Calculated properties

compound  symmetry  theory  result
W<sub>3</sub>Ta  Immm, #71  PBEsol with spin–orbit coupling  ħΩ_p 6.4 eV; v<sub>F</sub>,rms 0.81 ×10⁶ m/s; density of states at the Fermi level for both spins 0.39 per eV per atom; λ<sub>e</sub>-ph 0.17; transport EPC parameter 0.17; median phonon energy weighted by α_tr²F(ω)/ω 20 meV
CuNiMg<sub>4</sub>La<sub>2</sub>  Amm2, #38  r2SCAN meta-GGA  plasma frequency along the a axis 2.7 eV; Drude plasma frequency along b 3.7 eV; plasma energy along the c axis 2.3 eV
CaBe2Ge2-type As2NdNi2  -  r2SCAN meta-GGA  plasma frequency along the a axis 4.3 eV; plasma energy along the c axis 3.2 eV
Os<sub>2</sub>ThSi<sub>2</sub>  I4/mmm, #139  r2SCAN meta-GGA  plasma frequency along the a axis 3.5 eV; plasma energy along the c axis 5.6 eV
InBi<sub>2</sub>Se<sub>4</sub>  R-3m, #166  PBEsol with spin–orbit coupling  ħΩ_p 3.4 eV; v<sub>F</sub>,rms 0.38 ×10⁶ m/s; density of states at the Fermi level for both spins 0.80 per eV per atom; λ<sub>e</sub>-ph 2.56; transport EPC parameter 2.63; median phonon energy weighted by α_tr²F(ω)/ω 7.3 meV
La6Pd13Zn4  Im-3m  r2SCAN meta-GGA  ħΩ_p 2.7 eV; v<sub>F</sub>,rms 0.38 ×10⁶ m/s; density of states at the Fermi level for both spins 0.37 per eV per atom; λ<sub>e</sub>-ph 0.25; transport EPC parameter 0.25; median phonon energy weighted by α_tr²F(ω)/ω 10 meV
D022 Ga<sub>3</sub>Nb  -  r2SCAN meta-GGA  ħΩ_p 2.1 eV; v<sub>F</sub>,rms 0.41 ×10⁶ m/s; density of states at the Fermi level for both spins 0.16 per eV per atom; λ<sub>e</sub>-ph 0.11; transport EPC parameter 0.11; median phonon energy weighted by α_tr²F(ω)/ω 24 meV
Al<sub>3</sub>Sc  P6<sub>3</sub>/mmc, #194  r2SCAN meta-GGA  ħΩ_p 5.0 eV; v<sub>F</sub>,rms 0.63 ×10⁶ m/s; density of states at the Fermi level for both spins 0.42 per eV per atom; λ<sub>e</sub>-ph 0.40; transport EPC parameter 0.40; median phonon energy weighted by α_tr²F(ω)/ω 26 meV
Nb<sub>3</sub>SnS<sub>6</sub>  P6<sub>3</sub>22, #182  PBEsol with spin–orbit coupling  plasma frequency along the a axis 2.7 eV; plasma energy along the c axis 0.77 eV
NiAs-type BiNi  P6<sub>3</sub>/mmc, #194  PBEsol with spin–orbit coupling  ħΩ_p 5.7 eV; v<sub>F</sub>,rms 0.57 ×10⁶ m/s; density of states at the Fermi level for both spins 0.71 per eV per atom; λ<sub>e</sub>-ph 0.36; transport EPC parameter 0.36; median phonon energy weighted by α_tr²F(ω)/ω 12 meV
thulium platinum silicide (TmPt2Si)  Pnma, No. 62  r2SCAN meta-GGA  ħΩ_p 3.0 eV; v<sub>F</sub>,rms 0.41 ×10⁶ m/s; density of states at the Fermi level for both spins 0.35 per eV per atom; λ<sub>e</sub>-ph 0.42; transport EPC parameter 0.43; median phonon energy weighted by α_tr²F(ω)/ω 10 meV
Zr<sub>4</sub>CO  Pnc2, #30  r2SCAN meta-GGA  ħΩ_p 2.2 eV; v<sub>F</sub>,rms 0.22 ×10⁶ m/s; ħω_ln 21 meV; coupling-weighted RMS phonon energy 28 meV; λ⟨ω²⟩ 510 meV²; phonon energy ħω where cumulative λ(ω) reaches λ/2 19 meV
ScO  Pmmn, #59  r2SCAN meta-GGA  ħΩ_p 2.3 eV; v<sub>F</sub>,rms 0.37 ×10⁶ m/s; density of states at the Fermi level for both spins 0.21 per eV per atom; λ<sub>e</sub>-ph 0.21; transport EPC parameter 0.22; median phonon energy weighted by α_tr²F(ω)/ω 34 meV
ZnPdSr  Pnma, #62  r2SCAN meta-GGA  ħΩ_p 4.3 eV; v<sub>F</sub>,rms 0.65 ×10⁶ m/s; density of states at the Fermi level for both spins 0.37 per eV per atom; λ<sub>e</sub>-ph 0.26; transport EPC parameter 0.25; median phonon energy weighted by α_tr²F(ω)/ω 11 meV
AlCuPt<sub>2</sub>  P4/mmm, #123  r2SCAN meta-GGA  plasma frequency along the a axis 3.8 eV; plasma energy along the c axis 5.2 eV
hP12-WB<sub>2</sub>  P6<sub>3</sub>/mmc, #194  r2SCAN meta-GGA  ħΩ_p 5.7 eV; v<sub>F</sub>,rms 0.71 ×10⁶ m/s; density of states at the Fermi level for both spins 0.23 per eV per atom; λ<sub>e</sub>-ph 0.36; transport EPC parameter 0.39; median phonon energy weighted by α_tr²F(ω)/ω 21 meV